DFT results

Compound; Symmetry; System; Method; Remark; Result
orthorhombic ordered MnSe₀.₅Te₀.₅; Pmmn, #59; +2% (001) biaxial strain; PET-OMat-S (machine-learned potential); not the ground state; "strain energy 4.279 meV per atom; ⟨σ∥⟩ (tension positive) 1.554 GPa"
tetragonal AgCdAsS₄; I4̄, #82; -; r2SCAN+D3(BJ); -; directionally averaged hole effective mass (harmonic mean) 0.854 m_0
Ag2FeSnS4; Fmm2; +2% biaxial strain in the (001) plane, other dimensions held; HSEsol; -; maximum atom-resolved spin moment 3.457 μB
trigonal W₃Co₄Ag; P3m1, #156; -; PET-OMat-S (machine-learned potential); -; formation energy from the elements 0.3 eV atom⁻¹
tetragonal SnZnSe₂; I4̄2d, #122; -; WC; -; formation energy from the elements -0.4 eV atom⁻¹
ZrTa2Zn3; P4/mmm; -; TM; -; D(E) averaged from about 0.2 eV below to about 0.2 eV above EF 0.475 states/eV per atom
rhombohedral Cu₂AlInO₄; R3̄m, #166; -; CAM-B3LYP; -; bulk modulus 157 GPa
orthorhombic BaAgInGa₂; Imm2, #44; -; PBEsol; -; D(E) averaged from about 0.2 eV below to about 0.2 eV above EF 0.403 states/eV per atom
monoclinic Bi₂AlS₄Cl; C2/m, #12; -; DSH; -; theoretical band-gap energy 2.8 eV
orthorhombic MgGa₂Te₄; Ama2, #40; -; HSE06; -; theoretical band-gap energy 1.0 eV
monoclinic LaPtAu₂; C2/c, #15; -; MACE-MPA-0 (machine-learned potential); without LO-TO splitting; highest phonon wavenumber at q = 0 (without LO–TO splitting) 148 cm^-1
trigonal NdAlSi₂; P3̄m1, #164; +2.4% (0001) biaxial strain, out-of-plane dimension fixed; GAM; -; "D(E) averaged from about 0.2 eV below to about 0.2 eV above EF 2.260 states/eV per atom; spin polarisation near the Fermi level 88.08 %; maximum atom-resolved spin moment 3.526 μB; strain energy 12.28 meV per atom; ⟨σ∥⟩ (tension positive) 4.239 GPa"